Computed values

Calculations on NbS2 (niobium disulphide) (space group P63/mmc, no. 194) with vdW-DF (remark: doubtful) yield a density of states within about 0.4 eV of the Fermi energy of 0.694 states/eV per atom.
With GGA-PBEsol, we obtain for the neutral Mo vacancy (V_Mo) in Ge4MoNb (space group Pmc21, no. 26) (24-atom supercell) a density of states within about 0.4 eV of the Fermi energy of 0.432 states/eV per atom.
Calculations on a Zn-for-Si substitution (Zn_Si) (next to 2 Ge, 3 Mo, 3 Si and 2 W) in Ge2MoSi4W2 (space group Cm, no. 8) (1-in-12 replacement) with r2SCAN meta-GGA yield a density of states within about 0.4 eV of the Fermi energy of 0.226 states/eV per atom.
With GGA-PBE, we obtain for GeHf2 (space group I4/mcm, no. 140) a density of states within about 0.4 eV of the Fermi energy of 0.454 states/eV per atom.
Calculations on a neutral O interstitial in C15 HfW2 (space group Fd-3m) (24-atom cell) with GGA-PBEsol yield a density of states within about 0.4 eV of the Fermi energy of 0.466 states/eV per atom.
With r2SCAN meta-GGA, we obtain for Mo2NbTe8W (space group P-6m2, no. 187) a density of states within about 0.4 eV of the Fermi energy of 0.269 states/eV per atom.
With GGA-PBE, we obtain for a Pb-for-Ga substitution (Pb_Ga) in Ga2LiPd (space group Fm-3m, no. 225) (1-in-16 replacement) a density of states within about 0.4 eV of the Fermi energy of 0.272 states/eV per atom.
Calculations on Al4Cu2Ni (space group R3m, no. 160) with RPBE yield a density of states within about 0.4 eV of the Fermi energy of 0.436 states/eV per atom.